According to rigid-ion Morse (force field), BaSr2Ti2SnO9 in P3m1 (+3% biaxial strain in the (11-20) plane, other dimensions held) has an elastic strain energy of 25.72 meV per atom and an average in-plane normal stress (+ tensile, − compressive) of 10.01 GPa.
According to PET-OMAD-S (machine-learned potential), a 2D sheet of HfSnS2Se2 (uniaxial strain ε_yy = +2%, y in-plane and ⊥ shortest lattice vector) has an elastic strain energy of 2.667 meV per atom and a uniaxial membrane stress (negative in compression) of 1.047 N/m.
According to MS2, CoNiGeSi in #4 (-0.5% equibiaxial strain in (100)) (remark: doubtful: it includes the strain energy of another functional's geometry) has an elastic strain energy of -3.032 meV per atom.
According to DFT-LDA, BiSb3Te6 in #160 (-3% equibiaxial strain in (0001)) has an elastic strain energy of 13.94 meV per atom and an average in-plane normal stress (+ tensile, − compressive) of -2.385 GPa.
According to rev-vdW-DF2, Mg3CdO4 in #221 (+2% biaxial (110) strain at constant perpendicular cell length) has an elastic strain energy of 8.790 meV per atom and an average in-plane normal stress (+ tensile, − compressive) of 6.580 GPa.
At the PET-OMat-S+D3(BJ) (machine-learned potential) level, HfSnS4 in #156 (-2% equibiaxial strain in (0001)) shows an elastic strain energy of 9.625 meV per atom and an average in-plane normal stress (+ tensile, − compressive) of -3.576 GPa.
At the PET-OMat-S (machine-learned potential) level, AlTaO4 in #109 (+3% biaxial (001) strain at constant perpendicular cell length) shows an elastic strain energy of 24.54 meV per atom and an average in-plane normal stress (+ tensile, − compressive) of 11.39 GPa.
At the PET-MAD-S 1.6 (machine-learned potential) level, Ga3AlAs4 in #160 (+2% strain applied along the [1-100] axis) shows an elastic strain energy of 3.019 meV per atom and a uniaxial tensile stress (negative in compression) of 2.098 GPa.
According to PET-OMat-S (machine-learned potential), InAl2N3 in #36 (+0.75% strain applied along the [001] axis) has an elastic strain energy of 0.485 meV per atom and a uniaxial tensile stress (negative in compression) of 1.719 GPa.
According to DFT (PBE), InAlP2 in #115 (+2% strain applied along the [001] axis) has an elastic strain energy of 2.018 meV per atom and a uniaxial tensile stress (negative in compression) of 1.390 GPa.
At the GFN1-xTB (tight binding) level, Sn6Ge3Si in #160 (+0.8% equibiaxial strain in (0001)) shows an elastic strain energy of 1.205 meV per atom and an average in-plane normal stress (+ tensile, − compressive) of 0.697 GPa.
At the PBE+D3(BJ) level, BeCl2 in #164 (+1.6% strain applied along the [1-100] axis) shows an elastic strain energy of 1.097 meV per atom and a uniaxial tensile stress (negative in compression) of 1.223 GPa.
According to DFT (PBEsol), In4Ga2P3As3 in #8 (under +1.8% shear between [001] and [010]) has an elastic strain energy of 0.572 meV per atom and a tangential stress of 0.409 GPa.
According to DFT (PBEsol), HfWO5 in #31 (-0.5% equibiaxial strain in (010)) has an elastic strain energy of 1.066 meV per atom and an average in-plane normal stress (+ tensile, − compressive) of -2.138 GPa.
According to EAM (force field), FeCoPtNi in #47 (-1.5% strain applied along the [010] axis) has an elastic strain energy of 0.486 meV per atom and a uniaxial tensile stress (negative in compression) of -0.849 GPa.
According to DFT (PBEsol), Bi2AuCuS4 in Pm (+1.5% biaxial strain in the (001) plane) has an elastic strain energy of 3.138 meV per atom and an average in-plane normal stress (+ tensile, − compressive) of 1.543 GPa.
At the DFT (PBEsol) level, Ag3BO3 in #155 (+2.4% strain applied along the [0001] axis) shows an elastic strain energy of 0.715 meV per atom and a uniaxial tensile stress (negative in compression) of 0.914 GPa.
At the DFT (PBEsol) level, NbNO in I41md (+1% uniaxial strain along [110]) shows an elastic strain energy of 0.693 meV per atom and a uniaxial tensile stress (negative in compression) of 1.757 GPa.
According to SevenNet-0 (machine-learned potential), CoPtNi2Si4 in #11 (+0.8% equibiaxial strain in (001)) has an elastic strain energy of 0.924 meV per atom and an average in-plane normal stress (+ tensile, − compressive) of 1.437 GPa.
At the rev-vdW-DF2 level, BiSb3SeTe5 in #8 (-1% equibiaxial strain in (001)) (remark: doubtful: it relaxed to a cell whose proportions differ from the given one's by over 8%) shows an elastic strain energy of 1.419 meV per atom and an average in-plane normal stress (+ tensile, − compressive) of -0.703 GPa.
According to DFT (PBE), MgSeO4 in #63 (+3% biaxial (001) strain at constant perpendicular cell length) has an elastic strain energy of 11.61 meV per atom and an average in-plane normal stress (+ tensile, − compressive) of 4.854 GPa.
At the PET-OMAD-S (machine-learned potential) level, AgLiS in #63 (+1% equibiaxial strain in (010)) shows an elastic strain energy of 0.529 meV per atom and an average in-plane normal stress (+ tensile, − compressive) of 0.457 GPa.
At the Stillinger-Weber (force field) level, Cd6S3Se2Te in Cm (-0.8% uniaxial strain along [010]) shows an elastic strain energy of 0.462 meV per atom and a uniaxial tensile stress (negative in compression) of -0.674 GPa.
According to DFT (PBEsol), PdAu4 in C2/m (+3% biaxial strain in the (010) plane, other dimensions held) (remark: doubtful) has an elastic strain energy of 32.01 meV per atom.
At the MACE-MPA-0 (machine-learned potential) level, rhodochrosite (MnCO3) in #167 (-0.5% equibiaxial strain in (10-10)) shows an elastic strain energy of 0.250 meV per atom and an average in-plane normal stress (+ tensile, − compressive) of -0.738 GPa.
According to PET-MAD-S 1.6 (machine-learned potential), GaAl3As4 in Amm2 (-1.2% biaxial strain in the (100) plane) has an elastic strain energy of 2.998 meV per atom and an average in-plane normal stress (+ tensile, − compressive) of -1.762 GPa.
According to PET-OMat-S (machine-learned potential), HfVO4 in #65 (+0.75% strain applied along the [001] axis) has an elastic strain energy of 0.568 meV per atom and a uniaxial tensile stress (negative in compression) of 2.155 GPa.
According to MACE-MPA-0+D3(BJ) (machine-learned potential), cubic CsO4Cl (-1% strain applied along the [110] axis) has an elastic strain energy of 0.071 meV per atom and a uniaxial tensile stress (negative in compression) of -0.105 GPa.
At the SevenNet-0 (machine-learned potential) level, wurtzite GaSb (under uniaxial strain of -1.5% in the [11-20] direction, other dimensions fixed) shows an elastic strain energy of 1.388 meV per atom and a uniaxial tensile stress (negative in compression) of -0.998 GPa.
According to DFT-LDA, Sr2MgWO6 in #87 (under uniaxial strain of +1% in the [001] direction, other dimensions fixed) has an elastic strain energy of 0.856 meV per atom and a uniaxial tensile stress (negative in compression) of 2.679 GPa.
At the DFT (PBEsol) level, Ba2GaTaO6 in #123 (+2.4% equibiaxial strain in (100)) shows an elastic strain energy of 13.56 meV per atom and an average in-plane normal stress (+ tensile, − compressive) of 6.553 GPa.
At the PET-OMat-S (machine-learned potential) level, Cd8S3Te5 in #156 (+1% strain applied along the [0001] axis) shows an elastic strain energy of 0.536 meV per atom and a uniaxial tensile stress (negative in compression) of 0.532 GPa.